{"formula": "HfAlC2", "sg": "P4/mmm", "case": "uniaxial strain ε = +2.4% along [001]", "xc": "WC", "average DOS within approximately ±0.2 eV of the Fermi level [states/eV per atom]": 0.594, "mean magnitude of the group velocity on the Fermi surface [10⁵ m/s]": 4.397, "E_strain [meV/atom]": 5.721, "σ (uniaxial, tension positive) [GPa]": 7.098}
{"formula": "NbRuSi2", "sg": "P4/nmm", "xc": "DFT-r2SCAN", "average DOS within approximately ±0.2 eV of the Fermi level [states/eV per atom]": 0.581}